Simulation summary

formula	symmetry	case	functional	density of states N(E) averaged over approximately EF ± 0.2 eV [states/eV per atom]
Ti2HfCN2	P3m1, No. 156	under biaxial strain of +2% in the (0001) plane, other dimensions fixed	WC	0.380